Computed values

At the PBEsol on r2SCAN geometries level, amorphous Ru72B28 with one Ru atom replaced by Pt (mean value over the sites sampled) (remark: not checked against measurements; a learned potential made the glass; sites were chosen for an easy hop of the host's atom) shows a migration barrier into a neighboring Ru vacancy of 0.57 eV.